DFT results

crystal  system  functional  remark  result
an O vacancy in amorphous In-Ga-Zn oxide (In:Ga:Zn = 2:1:1)  Fermi level at the conduction band minimum, against ½O2  HISS  a learned potential made the glass; not checked against measurements  standard deviation over samples of the lowest formation energy plus long-range migration barrier, charge +2 0.26 eV
hydrogen interstitial (H_i) in a-In-Ga-Sn-O with In:Ga:Sn = 4:1:1  E_F − E_CBM = 0, Δμ = 0 with respect to ½H2  DD-PBE0  a learned potential made the glass; the activation energy is too high, to judge by measurements on In-Ga-Zn oxides  standard deviation over samples of the lowest formation energy plus long-range migration barrier, charge +1 0.07 eV